Formula, Symmetry, Functional, Result
Pd8SnBi2 intermetallic, C2/m, r2SCAN meta-GGA, stiffness coefficient c46 -4.3 GPa
TiTa4W intermetallic, C2/m, r2SCAN meta-GGA, stiffness coefficient c44 77.9 GPa; stiffness coefficient c55 67.5 GPa; stiffness coefficient c66 70.1 GPa; stiffness coefficient c15 8.7 GPa; stiffness coefficient c25 -1.9 GPa; stiffness coefficient c35 -7.4 GPa
In2GeTe6, C2/c, r2SCAN+rVV10, stiffness coefficient c44 12.6 GPa; stiffness coefficient c55 13.9 GPa; stiffness coefficient c66 13.9 GPa; stiffness coefficient c15 9.5 GPa; stiffness coefficient c25 3.2 GPa; stiffness coefficient c35 8.4 GPa
Ru3PdGa4 intermetallic, Pmmm, r2SCAN meta-GGA, stiffness coefficient c11 328 GPa; stiffness coefficient c12 156 GPa; stiffness coefficient c13 139 GPa; stiffness coefficient c22 341 GPa; stiffness coefficient c23 149 GPa; stiffness coefficient c33 326 GPa
Mg2PdPt5 intermetallic, Pbam, r2SCAN meta-GGA, stiffness coefficient c44 99.7 GPa; stiffness coefficient c55 98.7 GPa; stiffness coefficient c66 48.7 GPa
ZnMo2O7, P21, r2SCAN meta-GGA, stiffness coefficient c44 5.7 GPa; stiffness coefficient c55 12.9 GPa; stiffness coefficient c66 7.4 GPa; stiffness coefficient c15 -3.1 GPa; stiffness coefficient c25 1.5 GPa; stiffness coefficient c35 -5.7 GPa
C17H14CuN5S, P-1, r2SCAN+rVV10, stiffness coefficient c45 0.8 GPa; stiffness coefficient c46 2.6 GPa; stiffness coefficient c56 0.8 GPa
titanium vanadium oxide (TiV15O24), P1, r2SCAN+U, stiffness coefficient c24 9.3 GPa; stiffness coefficient c25 -5.5 GPa; stiffness coefficient c26 8.0 GPa; stiffness coefficient c34 4.3 GPa; stiffness coefficient c35 7.9 GPa; stiffness coefficient c36 4.1 GPa
ScHCl, R-3m, r2SCAN+rVV10, stiffness coefficient c11 121 GPa; stiffness coefficient c12 41.4 GPa; stiffness coefficient c13 11.6 GPa; stiffness coefficient c33 46.7 GPa; stiffness coefficient c44 11.4 GPa; stiffness coefficient c14 4.7 GPa
LaRuGeN, P4/nmm, r2SCAN meta-GGA, stiffness coefficient c11 185 GPa; stiffness coefficient c12 94.1 GPa; stiffness coefficient c13 126 GPa; stiffness coefficient c33 264 GPa; stiffness coefficient c44 70.5 GPa; stiffness coefficient c66 57.1 GPa
C3H4CdIN3S, P21/c, r2SCAN+rVV10, stiffness coefficient c46 1.4 GPa
Y3IrPd2Al3 intermetallic, P-62m, r2SCAN meta-GGA, stiffness coefficient c11 139 GPa; stiffness coefficient c12 79.3 GPa; stiffness coefficient c13 89.7 GPa; stiffness coefficient c33 165 GPa; stiffness coefficient c44 44.2 GPa
La2C2O, C2/c, r2SCAN meta-GGA, stiffness coefficient c11 140 GPa; stiffness coefficient c12 64.8 GPa; stiffness coefficient c13 71.4 GPa; stiffness coefficient c22 67.3 GPa; stiffness coefficient c23 67.2 GPa; stiffness coefficient c33 168 GPa
C2H8NNaO6P2, P-1, r2SCAN+rVV10, stiffness coefficient c45 0.9 GPa; stiffness coefficient c46 2.3 GPa; stiffness coefficient c56 -6.1 GPa
Ga2SeS2, Cc, r2SCAN meta-GGA, stiffness coefficient c44 28.3 GPa; stiffness coefficient c55 25.3 GPa; stiffness coefficient c66 20.3 GPa; stiffness coefficient c15 -3.0 GPa; stiffness coefficient c25 -1.2 GPa; stiffness coefficient c35 -4.4 GPa
Zr4CoGa12 intermetallic, Im-3m, r2SCAN meta-GGA, stiffness coefficient c11 182 GPa; stiffness coefficient c12 80.8 GPa; stiffness coefficient c44 62.3 GPa
LaZn2 intermetallic, Imma, r2SCAN meta-GGA, stiffness coefficient c44 22.9 GPa; stiffness coefficient c55 27.9 GPa; stiffness coefficient c66 11.7 GPa
SnTeSe4, P2/m, r2SCAN+rVV10, stiffness coefficient c11 84.0 GPa; stiffness coefficient c12 27.4 GPa; stiffness coefficient c13 11.5 GPa; stiffness coefficient c22 94.6 GPa; stiffness coefficient c23 12.0 GPa; stiffness coefficient c33 28.9 GPa
Rh4SbAs3, Pm, r2SCAN meta-GGA, stiffness coefficient c46 -0.6 GPa
Sn6Sb2AsTe3, C2/m, r2SCAN+rVV10, stiffness coefficient c11 84.7 GPa; stiffness coefficient c12 37.4 GPa; stiffness coefficient c13 45.1 GPa; stiffness coefficient c22 78.8 GPa; stiffness coefficient c23 45.2 GPa; stiffness coefficient c33 75.3 GPa
silver magnesium fluoride (Ag3MgF7), C2/m, r2SCAN meta-GGA, stiffness coefficient c11 79.2 GPa; stiffness coefficient c12 56.9 GPa; stiffness coefficient c13 39.4 GPa; stiffness coefficient c22 131 GPa; stiffness coefficient c23 65.4 GPa; stiffness coefficient c33 85.5 GPa
La2Pd3AuSn2 intermetallic, P3m1, r2SCAN meta-GGA, stiffness coefficient c11 134 GPa; stiffness coefficient c12 74.4 GPa; stiffness coefficient c13 64.6 GPa; stiffness coefficient c33 98.6 GPa; stiffness coefficient c44 32.2 GPa; stiffness coefficient c14 3.8 GPa
silver gold oxide (AgAu2O4), I41/a, r2SCAN meta-GGA, stiffness coefficient c16 10.7 GPa
GaZrF5, P21/c, r2SCAN meta-GGA, stiffness coefficient c44 56.8 GPa; stiffness coefficient c55 17.1 GPa; stiffness coefficient c66 19.6 GPa; stiffness coefficient c15 -5.3 GPa; stiffness coefficient c25 -17.9 GPa; stiffness coefficient c35 -30.6 GPa